Simulation summary

LaSn2Pb (space group P4/mmm) was studied in DFT-r2SCAN (remark: doubtful: it includes the strain energy of another functional's geometry), where its energy relative to the composition-weighted average of LaSn3 and LaPb3 in their Pm-3m forms equals 5.717 meV/atom.